Simulation summary

1. O₆Si₂Ti [C2], +2% uniaxial deformation along [010]: rigid-ion Morse (force field) cell volume per atom 14.6 Å³ per atom
2. AlInZn [P4mm]: PBEsol cell volume per atom 19.8 Å³ per atom
3. NaPZn [P4/nmm], -3% uniaxial deformation along [001]: PBEsol mean lateral strain ε_lat 0.625 %
4. ordered W₀.₁₂₅Mo₀.₈₇₅N [P3m1], +0.5% biaxial strain parallel to (0001): PBEsol cell volume per atom 9.9 Å³ per atom